* elpasolite Cs2NaScF6: r²SCAN+rVV10 total magnetic moment per atom 0.00 μ_B/atom
* stannite Cu2CdSiTe4 (I-42m), (001)-oriented surface: the study of adsorption in HSE06 (starting from r²SCAN's structures) (remark: at this coverage) E_ads(H) from HSE06 1.04 eV
* Y2Pd3Al5 (Ibam): DFT-r2SCAN volume per atom 18.4 Å³ per atom
* LiNbO3-type FeTiO3: DFT-HSE06 (remark: the magnetic order is undecided) largest local moment 3.41 μ_B, μ_0M 0.00 T, energy advantage of parallel spin alignment over the best alternative arrangement -51 meV per magnetic atom; vs observed: FeTiO3 (R-3): ordered moment = 4 μB (for Fe, approximate, neutron diffraction)